According to LDA+U, NTaTi₃ (Pm3̄m) (remark: without LO-TO splitting) has a highest Γ-point phonon frequency of 616 cm⁻¹.